Crystal, Case, Functional, Remark, Result
H_i in a-In-Sn-Zn-O (In:Sn:Zn = 3:1:2), "model 4 (145 atoms/cell), Fermi level at EC, reservoir ½H2", DD-PBE0, "a learned potential made the glass; the activation energy is too high, to judge by measurements", "combined formation (lowest) and long-range migration energy, E_f + Eb, in the +1 charge state 0.23 eV"
amorphous InGaZnO4 (a-InGaZnO4), "Zn atom (bonded to 4 O; 2.93 Å from the defect) at interstitial H (charge +1; as a hydroxyl; nearest metals Zn at 2.4 Å, Ga at 2.5 Å, In at 2.8 Å, In at 2.9 Å and Zn at 2.9 Å)", HSE06 on r²SCAN geometries, such values missed their lab check; a learned potential made the glass; includes a lasting rearrangement of the glass, ⁶⁷Zn quadrupolar coupling constant C_Q 16.3 MHz